Simulation summary

r²SCAN + SOC predicts that holes in M-YTaO4 (C2/c) has a S at carrier concentration 1e+18 cm⁻³ and T = 900 K of 800 μV K⁻¹, a S at carrier concentration 1e+19 cm⁻³ and T = 900 K of 602 μV K⁻¹, a S at carrier concentration 1e+20 cm⁻³ and T = 900 K of 404 μV K⁻¹ and a S at carrier concentration 1e+21 cm⁻³ and T = 900 K of 216 μV K⁻¹.
HSE06 + SOC predicts that free carriers (electrons) in ZrTiSe4 (P2/m, #10) has a S at carrier concentration 1e+18 cm⁻³ and T = 900 K of 62 μV K⁻¹, a S at carrier concentration 1e+19 cm⁻³ and T = 900 K of 6 μV K⁻¹, a S at carrier concentration 1e+20 cm⁻³ and T = 900 K of -260 μV K⁻¹ and a S at carrier concentration 1e+21 cm⁻³ and T = 900 K of -158 μV K⁻¹.
r²SCAN + SOC predicts that mobile holes (h⁺) in Li2Sn(OH)6·2H2O (P21/c, #14) (remark: The holes are so heavy that they may hop rather than move in bands, which the calculation assumes) has a S at carrier concentration 1e+18 cm⁻³ and T = 900 K of 896 μV K⁻¹, a S at carrier concentration 1e+19 cm⁻³ and T = 900 K of 698 μV K⁻¹, a S at carrier concentration 1e+20 cm⁻³ and T = 900 K of 499 μV K⁻¹ and a S at carrier concentration 1e+21 cm⁻³ and T = 900 K of 302 μV K⁻¹.
HSE06 + SOC predicts that electrons in orthorhombic CaZrO3 (Pnma) has a S at carrier concentration 1e+18 cm⁻³ and T = 900 K of -723 μV K⁻¹, a S at carrier concentration 1e+19 cm⁻³ and T = 900 K of -525 μV K⁻¹, a S at carrier concentration 1e+20 cm⁻³ and T = 900 K of -335 μV K⁻¹ and a S at carrier concentration 1e+21 cm⁻³ and T = 900 K of -175 μV K⁻¹.
HSE06 + SOC predicts that free carriers (electrons) in SnICl (Pnma, #62) has a S at carrier concentration 1e+18 cm⁻³ and T = 900 K of -668 μV K⁻¹, a S at carrier concentration 1e+19 cm⁻³ and T = 900 K of -470 μV K⁻¹, a S at carrier concentration 1e+20 cm⁻³ and T = 900 K of -276 μV K⁻¹ and a S at carrier concentration 1e+21 cm⁻³ and T = 900 K of -110 μV K⁻¹.
HSE06 + SOC gives mobile holes (h⁺) in Zn2SiO4 (I-42m, #121) a S at carrier concentration 1e+18 cm⁻³ and T = 900 K of 808 μV K⁻¹, a S at carrier concentration 1e+19 cm⁻³ and T = 900 K of 609 μV K⁻¹, a S at carrier concentration 1e+20 cm⁻³ and T = 900 K of 412 μV K⁻¹ and a S at carrier concentration 1e+21 cm⁻³ and T = 900 K of 226 μV K⁻¹.
r²SCAN + SOC gives free carriers (electrons) in Na4OI2 (I4/mmm, #139) a S at carrier concentration 1e+18 cm⁻³ and T = 900 K of -482 μV K⁻¹, a S at carrier concentration 1e+19 cm⁻³ and T = 900 K of -287 μV K⁻¹ and a S at carrier concentration 1e+20 cm⁻³ and T = 900 K of -117 μV K⁻¹.
HSE06 + SOC gives mobile holes (h⁺) in BiRuTe (P21/c, #14) a S at carrier concentration 1e+18 cm⁻³ and T = 900 K of 228 μV K⁻¹, a S at carrier concentration 1e+19 cm⁻³ and T = 900 K of 454 μV K⁻¹, a S at carrier concentration 1e+20 cm⁻³ and T = 900 K of 295 μV K⁻¹ and a S at carrier concentration 1e+21 cm⁻³ and T = 900 K of 129 μV K⁻¹.
HSE06 + SOC gives free carriers (electrons) in Cs2NiF6 (Fm-3m, #225) (remark: The electrons are so heavy that they may hop rather than move in bands, which the calculation assumes) a S at carrier concentration 1e+18 cm⁻³ and T = 900 K of -832 μV K⁻¹, a S at carrier concentration 1e+19 cm⁻³ and T = 900 K of -634 μV K⁻¹, a S at carrier concentration 1e+20 cm⁻³ and T = 900 K of -435 μV K⁻¹ and a S at carrier concentration 1e+21 cm⁻³ and T = 900 K of -234 μV K⁻¹.
r²SCAN + SOC predicts that mobile holes (h⁺) in LuOBr (P4/nmm, #129) has a S at carrier concentration 1e+18 cm⁻³ and T = 900 K of 764 μV K⁻¹, a S at carrier concentration 1e+19 cm⁻³ and T = 900 K of 566 μV K⁻¹, a S at carrier concentration 1e+20 cm⁻³ and T = 900 K of 370 μV K⁻¹ and a S at carrier concentration 1e+21 cm⁻³ and T = 900 K of 192 μV K⁻¹.
HSE06 + SOC gives free carriers (electrons) in InAl3(BO3)4 (R32, #155) a S at carrier concentration 1e+18 cm⁻³ and T = 900 K of -565 μV K⁻¹, a S at carrier concentration 1e+19 cm⁻³ and T = 900 K of -368 μV K⁻¹, a S at carrier concentration 1e+20 cm⁻³ and T = 900 K of -182 μV K⁻¹ and a S at carrier concentration 1e+21 cm⁻³ and T = 900 K of -53 μV K⁻¹.
HSE06 + SOC predicts that mobile holes (h⁺) in YCuOS (P4/nmm, #129) has a S at carrier concentration 1e+18 cm⁻³ and T = 900 K of 748 μV K⁻¹, a S at carrier concentration 1e+19 cm⁻³ and T = 900 K of 550 μV K⁻¹, a S at carrier concentration 1e+20 cm⁻³ and T = 900 K of 353 μV K⁻¹ and a S at carrier concentration 1e+21 cm⁻³ and T = 900 K of 167 μV K⁻¹.
r²SCAN + SOC gives holes in K2BaMo2O8 (R-3m) (remark: The holes are so heavy that they may hop rather than move in bands, which the calculation assumes) a S at carrier concentration 1e+18 cm⁻³ and T = 900 K of 868 μV K⁻¹, a S at carrier concentration 1e+19 cm⁻³ and T = 900 K of 670 μV K⁻¹, a S at carrier concentration 1e+20 cm⁻³ and T = 900 K of 472 μV K⁻¹ and a S at carrier concentration 1e+21 cm⁻³ and T = 900 K of 276 μV K⁻¹.
HSE06 hybrid DFT predicts that free carriers (electrons) in M′-SmTaO4 has a S at carrier concentration 1e+18 cm⁻³ and T = 900 K of -751 μV K⁻¹, a S at carrier concentration 1e+19 cm⁻³ and T = 900 K of -552 μV K⁻¹, a S at carrier concentration 1e+20 cm⁻³ and T = 900 K of -355 μV K⁻¹ and a S at carrier concentration 1e+21 cm⁻³ and T = 900 K of -169 μV K⁻¹.
HSE06 + SOC gives free carriers (electrons) in ScRhSi2 (Pnma, #62) a S at carrier concentration 1e+18 cm⁻³ and T = 900 K of 6 μV K⁻¹, a S at carrier concentration 1e+19 cm⁻³ and T = 900 K of 6 μV K⁻¹, a S at carrier concentration 1e+20 cm⁻³ and T = 900 K of 6 μV K⁻¹ and a S at carrier concentration 1e+21 cm⁻³ and T = 900 K of 4 μV K⁻¹.
HSE06 + SOC predicts that free carriers (electrons) in Ca2ZnMoO6 (P21/c, #14) has a S at carrier concentration 1e+18 cm⁻³ and T = 900 K of -829 μV K⁻¹, a S at carrier concentration 1e+19 cm⁻³ and T = 900 K of -630 μV K⁻¹, a S at carrier concentration 1e+20 cm⁻³ and T = 900 K of -432 μV K⁻¹ and a S at carrier concentration 1e+21 cm⁻³ and T = 900 K of -239 μV K⁻¹.
r²SCAN + SOC gives free carriers (electrons) in SnGe7Te8 (R3m, #160) (remark: The undoped crystal's own electrons and holes change the coefficient by 10 μV/K or more up to 10¹⁹ per cm³ at 600 K and up to 10¹⁹ at 900 K, and the second set's often at heavier doping and lower temperature too. Those values, of which some even have their sign reversed, hang on the gap, and on giving electrons and holes the same relaxation time. r2SCAN usually makes a gap too narrow. HSE06 gives these bands a gap of 0.53 eV) a S at carrier concentration 1e+18 cm⁻³ and T = 900 K of 41 μV K⁻¹, a S at carrier concentration 1e+19 cm⁻³ and T = 900 K of -163 μV K⁻¹, a S at carrier concentration 1e+20 cm⁻³ and T = 900 K of -275 μV K⁻¹ and a S at carrier concentration 1e+21 cm⁻³ and T = 900 K of -159 μV K⁻¹.
HSE06 + SOC predicts that free carriers (electrons) in RhBr3 (C2/m, #12) has a S at carrier concentration 1e+18 cm⁻³ and T = 900 K of -814 μV K⁻¹, a S at carrier concentration 1e+19 cm⁻³ and T = 900 K of -616 μV K⁻¹, a S at carrier concentration 1e+20 cm⁻³ and T = 900 K of -419 μV K⁻¹ and a S at carrier concentration 1e+21 cm⁻³ and T = 900 K of -227 μV K⁻¹.
HSE06 + SOC predicts that free carriers (electrons) in CaSnTeO6 (P-31c, #163) has a S at carrier concentration 1e+18 cm⁻³ and T = 900 K of -529 μV K⁻¹, a S at carrier concentration 1e+19 cm⁻³ and T = 900 K of -333 μV K⁻¹ and a S at carrier concentration 1e+20 cm⁻³ and T = 900 K of -154 μV K⁻¹.
r²SCAN + SOC predicts that electrons in SrNb6O16 (Amm2) has a S at carrier concentration 1e+18 cm⁻³ and T = 900 K of -695 μV K⁻¹, a S at carrier concentration 1e+19 cm⁻³ and T = 900 K of -497 μV K⁻¹, a S at carrier concentration 1e+20 cm⁻³ and T = 900 K of -301 μV K⁻¹ and a S at carrier concentration 1e+21 cm⁻³ and T = 900 K of -119 μV K⁻¹.
HSE06 + SOC gives free carriers (electrons) in KAs4O6Br (P6/mmm, #191) a S at carrier concentration 1e+18 cm⁻³ and T = 900 K of -754 μV K⁻¹, a S at carrier concentration 1e+19 cm⁻³ and T = 900 K of -556 μV K⁻¹, a S at carrier concentration 1e+20 cm⁻³ and T = 900 K of -359 μV K⁻¹ and a S at carrier concentration 1e+21 cm⁻³ and T = 900 K of -172 μV K⁻¹.
HSE06 + SOC gives electrons in K3HSe2O8 (C2/c) a S at carrier concentration 1e+18 cm⁻³ and T = 900 K of -563 μV K⁻¹, a S at carrier concentration 1e+19 cm⁻³ and T = 900 K of -366 μV K⁻¹ and a S at carrier concentration 1e+20 cm⁻³ and T = 900 K of -180 μV K⁻¹.
HSE06 + SOC gives free carriers (electrons) in CuAlTeSe (Cc, #9) a S at carrier concentration 1e+18 cm⁻³ and T = 900 K of -454 μV K⁻¹, a S at carrier concentration 1e+19 cm⁻³ and T = 900 K of -274 μV K⁻¹ and a S at carrier concentration 1e+20 cm⁻³ and T = 900 K of -179 μV K⁻¹.
r²SCAN + SOC predicts that mobile holes (h⁺) in Ca5P8 (C2/m, #12) has a S at carrier concentration 1e+18 cm⁻³ and T = 900 K of 705 μV K⁻¹, a S at carrier concentration 1e+19 cm⁻³ and T = 900 K of 512 μV K⁻¹, a S at carrier concentration 1e+20 cm⁻³ and T = 900 K of 317 μV K⁻¹ and a S at carrier concentration 1e+21 cm⁻³ and T = 900 K of 145 μV K⁻¹.
HSE06 + SOC gives electrons in LaBO3 (Pnma) a S at carrier concentration 1e+18 cm⁻³ and T = 900 K of -810 μV K⁻¹, a S at carrier concentration 1e+19 cm⁻³ and T = 900 K of -612 μV K⁻¹, a S at carrier concentration 1e+20 cm⁻³ and T = 900 K of -414 μV K⁻¹ and a S at carrier concentration 1e+21 cm⁻³ and T = 900 K of -216 μV K⁻¹.
HSE06 + SOC predicts that mobile holes (h⁺) in HfZnPN (R-3m, #166) has a S at carrier concentration 1e+18 cm⁻³ and T = 900 K of 329 μV K⁻¹, a S at carrier concentration 1e+19 cm⁻³ and T = 900 K of 396 μV K⁻¹, a S at carrier concentration 1e+20 cm⁻³ and T = 900 K of 215 μV K⁻¹ and a S at carrier concentration 1e+21 cm⁻³ and T = 900 K of 56 μV K⁻¹.
r²SCAN + SOC predicts that free carriers (electrons) in Ti2CS MAX phase (remark: The undoped crystal's own electrons and holes change the coefficient by 10 μV/K or more up to 10²¹ per cm³ at 300 K, up to 10²¹ at 600 K and up to 10²¹ at 900 K, and the second set's often at heavier doping and lower temperature too. Those values hang on the overlap, and on giving electrons and holes the same relaxation time. r2SCAN can close a real gap) has a S at carrier concentration 1e+18 cm⁻³ and T = 900 K of -28 μV K⁻¹, a S at carrier concentration 1e+19 cm⁻³ and T = 900 K of -28 μV K⁻¹, a S at carrier concentration 1e+20 cm⁻³ and T = 900 K of -30 μV K⁻¹ and a S at carrier concentration 1e+21 cm⁻³ and T = 900 K of -39 μV K⁻¹.
r²SCAN + SOC gives electrons in Rb3HSe2O8 (C2/c) a S at carrier concentration 1e+18 cm⁻³ and T = 900 K of -565 μV K⁻¹, a S at carrier concentration 1e+19 cm⁻³ and T = 900 K of -368 μV K⁻¹ and a S at carrier concentration 1e+20 cm⁻³ and T = 900 K of -180 μV K⁻¹.
HSE06 + SOC predicts that mobile holes (h⁺) in Be2TeSe (P-4m2, #115) has a S at carrier concentration 1e+18 cm⁻³ and T = 900 K of 593 μV K⁻¹, a S at carrier concentration 1e+19 cm⁻³ and T = 900 K of 398 μV K⁻¹, a S at carrier concentration 1e+20 cm⁻³ and T = 900 K of 223 μV K⁻¹ and a S at carrier concentration 1e+21 cm⁻³ and T = 900 K of 97 μV K⁻¹.
HSE06 + SOC predicts that free carriers (electrons) in MgTiTeO6 (P-31c, #163) has a S at carrier concentration 1e+18 cm⁻³ and T = 900 K of -712 μV K⁻¹, a S at carrier concentration 1e+19 cm⁻³ and T = 900 K of -514 μV K⁻¹, a S at carrier concentration 1e+20 cm⁻³ and T = 900 K of -319 μV K⁻¹ and a S at carrier concentration 1e+21 cm⁻³ and T = 900 K of -149 μV K⁻¹.
r²SCAN + SOC gives mobile holes (h⁺) in HgCdSe2 (Cm, #8) (remark: The undoped crystal's own electrons and holes change the coefficient by 10 μV/K or more up to 10¹⁹ per cm³ at 300 K, up to 10¹⁹ at 600 K and up to 10²⁰ at 900 K, and the second set's often at heavier doping and lower temperature too. Those values, of which some even have their sign reversed, hang on the gap, and on giving electrons and holes the same relaxation time. r2SCAN usually makes a gap too narrow. HSE06 gives these bands a gap of 0.54 eV) a S at carrier concentration 1e+18 cm⁻³ and T = 900 K of -77 μV K⁻¹, a S at carrier concentration 1e+19 cm⁻³ and T = 900 K of 14 μV K⁻¹, a S at carrier concentration 1e+20 cm⁻³ and T = 900 K of 253 μV K⁻¹ and a S at carrier concentration 1e+21 cm⁻³ and T = 900 K of 125 μV K⁻¹.
r²SCAN + SOC gives free carriers (electrons) in AgCuS (Pnma, #62) (remark: The undoped crystal's own electrons and holes change the coefficient by 10 μV/K or more up to 10¹⁸ per cm³ at 600 K and up to 10¹⁹ at 900 K, and the second set's often at heavier doping and lower temperature too. Those values hang on the gap, and on giving electrons and holes the same relaxation time. r2SCAN usually makes a gap too narrow. HSE06 gives these bands a gap of 1.23 eV) a S at carrier concentration 1e+18 cm⁻³ and T = 900 K of -136 μV K⁻¹, a S at carrier concentration 1e+19 cm⁻³ and T = 900 K of -418 μV K⁻¹, a S at carrier concentration 1e+20 cm⁻³ and T = 900 K of -344 μV K⁻¹ and a S at carrier concentration 1e+21 cm⁻³ and T = 900 K of -156 μV K⁻¹.